KNaTaNbO6 (F-43m) by r²SCAN (remark: doubtful: the cell and its end members may not have kept one structure) → mixing enthalpy with respect to Fm-3m K2TaNbO6 and Fm-3m Na2TaNbO6 2.516 meV per atom
K3NaTa2Nb2O12 (P-4m2) by PBE (remark: doubtful: the cell and its end members may not have kept one structure) → mixing enthalpy with respect to Fm-3m K2TaNbO6 and Fm-3m Na2TaNbO6 -0.082 meV per atom